Computed values

When the (100) surface of orthorhombic GeI3 (Pnma) is calculated with r2SCAN+rVV10, the surface energy is 0.12 J/m².